Simulation summary

| Crystal | Symmetry | System | Theory | Work function Φ [eV] |
|---|---|---|---|---|
| YSc5N6 | C2/m | (1 0 0) surface plane, d_slab = 4.9 Å | DFT (PBE) | 3.12 |